{"formula": "BaV2O5(SeO3)", "sg": "Pnma", "case": "gap: HSE06", "xc": "the Bethe-Salpeter equation (on r²SCAN's bands, from HSE06's gap)", "optical gap (first bright exciton, based on the HSE06 fundamental gap) [eV]": 2.22}
{"formula": "YSiTe3", "sg": "R-3", "xc": "r²SCAN+rVV10", "theoretical smallest valence-to-conduction band separation at the same k-point [eV]": 1.43}
{"formula": "CuTcO4", "sg": "Fd-3m", "xc": "r²SCAN+U+rVV10", "bulk modulus [GPa]": 90}
{"formula": "NiPt", "sg": "P3m1, trigonal", "xc": "r2SCAN meta-GGA", "D_calc [g/cm^3]": 15.76, "ΔE vs. competing phases [meV per atom]": 70, "cohesive energy E_c [eV/atom]": 5.23, "total density of states (TDOS) at E_F [per eV per atom]": 0.68}